Simulation summary

DFT-r2SCAN predicts that Bi solute at the Σ13 (510)/[001] symmetrical tilt grain boundary of bcc Mo (substituting for Mo 2.2 Å from the boundary plane, one solute atom per 0.76 nm²) (remark: this method missed its lab check) has a segregation energy from substitutional solution in bulk molybdenum (negative when the solute is bound) of -1.30 eV.